Simulation summary

Crystal & Symmetry & Theory & Calculated energy gap [eV] \\
\hline
Ra2Ba2O7 & C2/m & r2SCAN+rVV10 & 3.0 \\
CdHgSi2As4 & Pc & hybrid DFT (HSE06) & 0.9 \\
CaN7 & Fmmm & hybrid DFT (HSE06) & 0.0 \\
GaHg7Ag16GdGe7Te16Se16 & P2 & r2SCAN+rVV10 & 0.2 \\
NaBiTeS & P21/m & hybrid DFT (HSE06) & 1.8 \\
MoZr3Si4O16 & Pmm2 & DFT (r2SCAN) & 1.0 \\
GaNaTe2 & I-42d & hybrid DFT (HSE06) & 2.3 \\
Bi2Y4S9 & C2/m & HSE06+D3 & 2.5 \\
MnSrTeO6 & P312 & hybrid DFT (HSE06) & 4.3 \\
Zn4PtO5 & P42/mmc & hybrid DFT (HSE06) & 0.4 \\
NiCoW4B4 & Pmmm & DFT (r2SCAN) & 0.0 \\
ordered InAs0.25P0.75 & P-43m & hybrid DFT (HSE06) & 1.1 \\